Simulation summary

* tantalum nitride (space group P-6m2), dissolved Fe, chemical-potential range limited by precipitation of the pure elements or by vacancies forming spontaneously, without other compounds as competing phases: PBEsol on r2SCAN geometries (remark: the same calculation in r2SCAN missed its lab check) Q (V_Ta mechanism, equilibrium, Ta-rich, from the most stable site) 6.54 eV, equilibrium activation energy Q for diffusion via Ta vacancies in the N-rich limit, measured from its lowest-energy site 3.87 eV
* tantalum hemicarbide (space group P-3m1), dissolved V, chemical-potential range limited by precipitation of the pure elements or by vacancies forming spontaneously, without other compounds as competing phases: RPBE on r2SCAN geometries (remark: the same calculation in r2SCAN missed its lab check) Q (V_Ta mechanism, equilibrium, Ta-rich, from the most stable site) 8.23 eV, equilibrium activation energy Q for diffusion via Ta vacancies in the C-rich limit, measured from its lowest-energy site 7.24 eV